Computed values

| compound | system | method | remark | result |
|---|---|---|---|---|
| complex of Mo(C2H5)Cl3 with Zn(C2H5)Cl formed when MoCl4 and Zn(C2H5)2 exchange ligands in the gas phase | triplet spin state | r2SCAN-D4//ωB97X-D3(BJ) | not checked against measurements | enthalpy at 298 K with respect to the infinitely separated reactants -129.7 kJ/mol |
| a free-standing (110) film of 4 cation layers cut from rutile (P42/mnm) GeO2 | 2×1 cell, with 2 H2O taken up on each face per 36 Å² cell | one-shot HSE06 on r2SCAN+rVV10 orbitals and geometries | not checked against measurements; sensitive to the arrangement of H; the k-mesh can miss a band edge | ionisation potential averaged over the two faces 8.07 eV; mean electron affinity of the two faces 3.92 eV; calculated energy gap (counting any surface states) 4.16 eV |